DFT results

Within DFT (PBEsol), MgCd$_{2}$ZnTe$_{4}$ (Cm) is found to have a mean atomic volume of 32.1 A^3/atom.